Simulation summary

Compound, Space group, Case, Method, Remark, Result
hexagonal BN, -, Pb on the B site, DD-RSH-CAM, this method missed its lab check on levels, "0–0 transition energy for electron capture starting from charge state 0 3.72 eV; relaxation energy for electron capture in charge state 0 0.56 eV; mean phonon energy of the q → q − 1 electron-capture transition with q = 0 111 meV; classical barrier for nonradiative electron capture in the 0 charge state 4.44 eV; free-to-bound emission peak (radiative electron capture, initial q = 0) 3.16 eV; 300 K emission peak width (FWHM) for capture of a CBM electron by the 0 charge state 0.59 eV"
the aqueous reaction CH3COOH + Zn(OH)(OZn(OH)(H2O)2)(H2O)2 → Zn(OH)(OC(O)(CH3))(H2O)2 + Zn(OH)2(H2O)2, -, "undissociated molecules at 1 mol/L in pure water, no explicit solvent", PBE0-D3(BJ)/SMD//B3LYP-D4, checked against only a few measurements, ΔG of reaction (25 °C) 16.8 kJ/mol
gas-phase dissociative electron attachment e⁻ + HfMeCl2 → HfMeCl + Cl⁻, -, -, ωB97M-V//ωB97X-D3(BJ), not checked against measurements, thermochemical reaction threshold ΔE(0 K) 1.63 eV
CF4 adsorbed on α-cristobalite SiO2(101) with 4.9 single silanols per nm², -, "coverage 0.61 per nm², intact", r²SCAN+rVV10, -, "substrate deformation energy E_def,sub 0.00 eV; deformation energy of the adsorbate 0.00 eV; interaction term of the adsorption energy, with adsorbate and surface in their deformed geometries -0.25 eV; nonlocal dispersion contribution to the adsorption energy -0.16 eV; ZPE change on adsorption 0.01 eV; maximum harmonic frequency of the adsorbate 1234 cm^-1"
the gas-phase ion-pair formation e⁻ + AlCl2(StBu) → AlCl(StBu)⁺ (rearranged) + Cl⁻ + e⁻, -, -, r²SCAN-D4//ωB97X-D3(BJ), not checked against measurements, thermochemical reaction threshold ΔE(0 K) 8.01 eV
Sn on Si's site in free-standing monolayer WSi2N4, -, -, dielectric-dependent range-separated hybrid r²SCAN, -, thermodynamically stable charge state with the Fermi level at mid-gap -1 e; q_max (stable charge states) 0.00 e; most negative stable charge state -2 e
"4H-SiC(0001), with one OH on each top Si atom, after replacing 6.1 OH per nm² by Cl", -, "reaction OH(surface) + 1/2 Cl2(g) → Cl(surface) + 1/2 O2(g) + 1/2 H2(g), 0.98 nm² cell", RPBE//r²SCAN+rVV10, r2SCAN+rVV10 missed its lab check on metals; on the hexagonally stacked one of this polytype's two terraces; the starting surface has a lower form, average reaction energy from zero to this coverage 2.02 eV
Ru impurity in the Σ5 (001) twist GB of fcc Cu, -, "segregation site: most compressed Cu, boundary area per solute atom = 0.64 nm²", r2SCAN, this method missed its lab check, energy change on moving the solute from a substitutional site in bulk Cu to the segregation site 0.07 eV
clean RuAl(110), -, "N atom (in C11H22HfN3; bonded to 2 C and Hf; one of 2 alike) of reacted HfCp(NMe2)3 (split into C11H22HfN3 (on Al and Ru) and H (on Ru)), adsorption density 1.00 nm⁻²", PBEsol ΔSCF on r²SCAN+rVV10 geometries, not checked against measurements; other products may be lower; the hole is probably overscreened in this small cell, work-function-corrected N 1s BE shift (adsorbate-free surface Φ added) relative to N coordinated to 2 C and one Hf in tris(dimethylamino)cyclopentadienylhafnium vapor -0.39 eV
zinc-blende GaAs, #216, "Ni on the Ga site, defect density 1e20 cm-3, -1 charge state, 2 unpaired spins, electron-phonon scattering not included", r²SCAN + T-matrix and Boltzmann transport, this method missed its lab check on dopants that give free carriers; leaves out scattering by the defect's spin or reorientation, average mass-only phonon-defect scattering rate at 0.5 THz 0.00028 ns⁻¹; average mass-only phonon-defect scattering rate at 1 THz 0.0053 ns⁻¹; average mass-only phonon-defect scattering rate at 1.5 THz 0.041 ns⁻¹; average mass-only phonon-defect scattering rate at 2 THz 0.31 ns⁻¹; average mass-only phonon-defect scattering rate at 3 THz 1.3 ns⁻¹; average mass-only phonon-defect scattering rate at 4 THz 0.20 ns⁻¹
an isolated pair of neutral Ca and Lu atoms, -, "lowest electronic state found, positive if the Lu end is positive", scalar-relativistic r²SCAN, -, dipole at 2.2 Å internuclear separation -3.50 D; dipole at 2.4 Å internuclear separation -1.61 D; dipole at 2.6 Å internuclear separation -0.83 D; dipole at 2.8 Å internuclear separation 1.20 D
free-standing 2H-MoTe2 monolayer with an adsorbed Si atom, -, -, r²SCAN+rVV10+SOC, the same atoms are lower as another defect; such values missed their lab check, (-/0) charge transition level above the VBM 1.23 eV; (-/0) charge transition level below the CBM -0.19 eV; (0/-1) charge transition level relative to the vacuum level -3.71 eV; (2-/-) charge transition level above the VBM 1.62 eV; (2-/-) charge transition level below the CBM -0.58 eV; (-1/-2) charge transition level relative to the vacuum level -3.33 eV
gas-phase reaction NbCl5(py) → NbCl5 + pyridine, -, py: pyridine, PBE0-D3(BJ), not checked against measurements, "DH_298 (bond dissociation enthalpy) 106.6 kJ/mol; entropy of reaction, ΔS_rxn (T = 298 K, P = 1 bar) 171 J/(mol K)"
dissociation of adsorbed CH3CH into adsorbed CH2CH and H on the Ni/Si-terminated NiSi(111) surface, -, -, RPBE//rev-vdW-DF2, not checked against measurements, reaction energy with each species adsorbed separately -0.59 eV
gaseous HfCp2(NH2), -, name: amidobis(cyclopentadienyl)hafnium, ωB97X-D3(BJ), -, net Hirshfeld charge on the Hf atom 0.39 e; Hirshfeld charge per Cp ligand -0.09 e; stockholder (Hirshfeld) charge on the amido ligand -0.22 e; Hirshfeld spin density on Hf 0.72; Hirshfeld spin population on each cyclopentadienyl ligand 0.14; Hirshfeld spin population of the amido group 0.01
2H-WSe2, P63/mmc, Ca on W's site, r²SCAN+rVV10 with HSE06 band edges, a further charge may be stable, highest thermodynamically stable charge state 0.00 e; lowest stable charge state -2 e